orthorhombic ZrPtSi2 (010) (Pmc21, No. 26), 13.9 Å thick film by PBEsol => surface energy 2.53 J/m^2
orthorhombic InS (Pnnm), (010) surface, 5.3 Å film by MACE-MPA-0+D3(BJ) (machine-learned potential) => surface energy 0.69 J/m^2
monoclinic Sb2SSeTe (010) (P21/m, No. 11), 6.1 Å thick film by SevenNet-0 (machine-learned potential) (remark: doubtful: the cell's symmetry or starting geometry may have kept it from a lower structure) => surface energy 0.22 J/m^2
orthorhombic TiO2 (001) (Pnma, No. 62), 9.1 Å thick film by MACE-MPA-0 (machine-learned potential) (remark: doubtful) => surface energy 0.84 J/m^2 [experiment: TiO2 (rutile, P42/mnm): mean surface energy = 2.2 J/m² (anhydrous surface)]
C14 SrMg2 (P63/mmc), (10-10) surface, 11.1 Å film by PET-MAD-S 1.6 (machine-learned potential) => surface energy 0.58 J/m^2
rhombohedral ScAlO3 (11-20) (R3c, No. 161), 5.1 Å thick film by PBE (remark: doubtful: it includes the strain energy of another functional's geometry) => surface energy 1.33 J/m^2
ferroelectric orthorhombic ZrO2 (100), 8.0 Å thick film by LDA (remark: doubtful: it includes the strain energy of another functional's geometry) => surface energy 1.77 J/m^2 [experiment: ZrO2 (phase not stated): mean surface energy = 0.6 J/m²]
AlCu (R-3m), (11-20) surface, 7.0 Å film by PET-MAD-S 1.6 (machine-learned potential) => surface energy 1.39 J/m^2
rhombohedral Pb4SnS2Se3 (11-20) (R-3m, No. 166), 4.3 Å thick film by PBE => surface energy 0.16 J/m^2
monoclinic AgIn (100) (C2/m, No. 12), 12.2 Å thick film by PBEsol (remark: doubtful: it includes the strain energy of another functional's geometry) => surface energy 0.72 J/m^2
ZrTiN2 (R-3m), (10-10) surface, 5.4 Å film by PBEsol => surface energy 2.89 J/m^2
trigonal TiMoN2 (10-10) (P-3m1, No. 164), 7.4 Å thick film by PET-OMAD-S (machine-learned potential) => surface energy 2.00 J/m^2
orthorhombic NbMo (010) (Cmmm, No. 65), 13.6 Å thick film by PBEsol => surface energy 2.73 J/m^2
tetragonal RhPb2 (101) (I4/mcm, No. 140), 8.8 Å thick film by PBE (remark: doubtful: it includes the strain energy of another functional's geometry) => surface energy 0.55 J/m^2
LiF (Fm-3m), (110) surface, 15.6 Å film by r2SCAN => surface energy 0.93 J/m^2 [experiment: LiF (Fm-3m): surface energy = 0.34 J/m² (experimental)]
Ga5As4Sb (Cm), (010) surface, 4.1 Å film by r2SCAN (remark: doubtful: it includes the strain energy of another functional's geometry) => surface energy 0.52 J/m^2